Computed values

HfZrTiSiO8 in P2, +2% biaxial strain in the (100) plane, other dimensions held | MACE-MPA-0+D3(BJ) (machine-learned potential) | E_strained − E_unstrained 12.14 meV/atom | average in-plane stress (tensile positive) 7.742 GPa
zirconium germanate in I-4m2, +1.5% biaxial strain in the (110) plane | DFT (r2SCAN) | E_strained − E_unstrained 4.099 meV/atom | average in-plane stress (tensile positive) 3.518 GPa
Li2TaNbO6 in Pmm2, +1.2% shear strain between [010] and [001] | DFT (PBE) | E_strained − E_unstrained 0.230 meV/atom | τ_shear 0.467 GPa
Sr2TiSnO6 in P4/mmm, +2.25% shear strain between [110] and [001] | DFT (PBE) | E_strained − E_unstrained 1.905 meV/atom | τ_shear 2.068 GPa
AuCuSnBi in P3m1, +2% biaxial strain in the (11-20) plane | SevenNet-l3i5 (machine-learned potential) | E_strained − E_unstrained 3.660 meV/atom | average in-plane stress (tensile positive) 1.262 GPa
ordered In0.75Al0.25P in P-43m, +2.4% biaxial strain in the (001) plane | SevenNet-0 (machine-learned potential) | E_strained − E_unstrained 8.156 meV/atom | average in-plane stress (tensile positive) 2.139 GPa
Ti4ZnPbC2 in P-6m2, -3% uniaxial strain along [11-20], other dimensions held | MACE-MPA-0 (machine-learned potential) | E_strained − E_unstrained 11.86 meV/atom | tension-positive uniaxial stress -8.855 GPa
ordered In0.6Al0.4As in R3m, +2% biaxial strain in the (0001) plane, other dimensions held | DFT (PBEsol) | E_strained − E_unstrained 9.115 meV/atom | average in-plane stress (tensile positive) 2.694 GPa